## NiGaSe2 [Amm2]
DFT-r2SCAN results
volume: 20.8 Å³/atom

## ordered Al₀.₆₂₅Ga₀.₃₇₅P₀.₅As₀.₅ [#1], -4.5% [100] uniaxial strain
DFT-HSE06 results
density of states within about 0.4 eV of the Fermi level: 0.160 states/eV per atom

## K₂Cu [#191]
BLYP results
density of states within about 0.2 eV of the Fermi level: 0.395 states/eV per atom
mean Fermi velocity: 6.346 10⁵ m/s

## Ba4IrO6 [R-3c]
DFT (LDA) results
magnetic moment: 0.09 μB/atom

## C₈H₂I₄O₄ [#12], under 4.5 GPa
HSE06+D3 results
calculated band gap: 2.66 eV

## Ti₃NbCu₂ [#123]
DFT-PBEsol results
formation energy: -0.02 eV/atom

## GaSc₂N₃ [#63], +1.5% (100) biaxial strain
DFT-PBEsol results
volume: 12.6 Å³/atom

## Ru₂O₃ (ruthenium(III) oxide) [#63]
DFT (LDA) results
density of states within about 0.2 eV of the Fermi level: 0.711 states/eV per atom

## Pt₆Zn₃Al₂Ga [#65]
DFT-r2SCAN results
volume: 14.3 Å³/atom

## NbMo [#166]
DFT-PBEsol results
formation energy: 0.27 eV/atom

## Ba₂PtCoSb₂ [#187]
DFT-PBEsol results
lowest optical phonon at the zone centre (negative if imaginary): 36.86 cm⁻¹

## ZrSnPt₃Se₁₀ [#156], +1.6% (0001) biaxial strain
HSE06+D3(BJ) results
volume: 21.4 Å³/atom

## WS2F2 [Cmcm]
r2SCANh results
calculated smallest direct gap: 2.179 eV

## ordered Ta₀.₅Nb₀.₅Al₃ [#123]
PET-OMAD-S (machine-learned potential) results
volume: 15.6 Å³/atom

## SrCa2TeN4 [Pmn21]
DFT-r2SCAN results
remark: doubtful: two programs disagree under PBEsol
refractive index at 589 nm: 2.347

## In2Au4SbAs [I4/mmm]
DFT (LDA) results
remark: doubtful: it includes the strain energy of another functional's geometry
formation energy: -0.07 eV/atom

## Ta₄VCo₅ [#123]
DFT-PBEsol results
remark: doubtful
magnetic moment: 0.00 μB/atom

## LuIrSi3 [I4mm]
PET-OMat-S (machine-learned potential) results
elastic constant C44: 51.51 GPa
Poisson's ratio (Hill average): 0.347
longitudinal speed of sound in a polycrystal: 4.640 km/s
transverse speed of sound in a polycrystal: 2.243 km/s
elastic Debye temperature: 292.8 K

## Ti₆AlGa₂N₃ [#12]
HISS+SOC results
calculated band gap: 0.00 eV

## Ba₂Co₃P₃ [#71]
DFT-PBEsol results
volume: 19.1 Å³/atom

## W₂MoSe₆ [#187], -0.75% (0001) biaxial strain
evGW0@r2SCAN results
calculated smallest direct gap: 2.135 eV

## TaNb₁₁ [#71], -0.5% (010) biaxial strain
DFT-r2SCAN results
volume: 17.9 Å³/atom

## NiAl3 [Pmmm]
DFT-PBEsol results
remark: without LO-TO splitting
highest zone-center phonon: 377 cm-1

## Ir3RuSe8 [R-3]
DFT-r2SCAN results
density: 9.913 g/cm³
mean distance to the nearest neighbour: 2.484 Å
lattice constant a: 8.532 Å
lattice constant c: 10.44 Å
mean distance from the Se site to its 3 nearest neighbours: 2.495 Å

## Hf2V3Co [R-3m]
DFT-r2SCAN results
lattice constant a: 5.096 Å
lattice constant c: 12.34 Å
density: 10.21 g/cm³
mean distance to the nearest neighbour: 2.671 Å
shortest distance from Hf to its first shell of neighbours: 2.955 Å
longest distance from Hf to its first shell of neighbours: 3.112 Å

## Cs₂NiF₄ [#139]
HSEsol results
remark: doubtful
hole mass (harmonic mean over directions): 9.097 m_e

## Sr₄AgCu₃ [#25], -1% [100] uniaxial strain
DFT-PBEsol results
density of states within about 0.2 eV of the Fermi level: 0.555 states/eV per atom
energy relative to the unstrained cell: 0.269 meV/atom
uniaxial stress, positive in tension: -0.290 GPa

## FeCoIn [#156]
WC results
density of states within about 0.2 eV of the Fermi level: 0.922 states/eV per atom
spin polarisation near the Fermi level: -50.02 %
largest spin moment on one atom: 2.733 μB

## NaBe₂Zn₂P₃ [#160], R3m-ordered, unlike-pair fraction 67%
HLE16 results
onset of strong absorption (10 per μm): 2.470 eV
reflectance at 589 nm: 28.40 %
refractive index at 589 nm: 3.281
extinction coefficient at 589 nm: 0.035
refractive index at 193 nm: 1.539
extinction coefficient at 193 nm: 2.680

## LiLuPtGe [#216], with the lattice vectors of LiLuNiGe
HSEsol results
calculated smallest direct gap: 2.091 eV

## Mn₂Pd₄InSn [#166], FM
DFT-r2SCAN results
density of states within about 0.4 eV of the Fermi level: 0.387 states/eV per atom
spin polarisation near the Fermi level: -14.32 %
largest spin moment on one atom: 4.044 μB

## CaPb₂S₃ [#139]
DFT (LDA) results
electron effective mass: 0.28 m_e